## BC8 Si, As_Si, x_As = 6.25%
AM05 results
calculated HOMO-LUMO gap: 0.000 eV

## CaBaZr₂O₆ (Amm2)
PBEsol results
formation energy from the elements: -3.36 eV/atom